Calculated properties

Crystal, Theory, Activation barrier relative to the adsorbed reactant [eV]
reaction Ti(CH3CH(CH3)O)3(CH3C(CH3)O)* → Ti(CH3CH(CH3)O)3* + CH3C(CH3)O* on Si-terminated C54-TiSi2(111), RPBE//rev-vdW-DF2, 0.73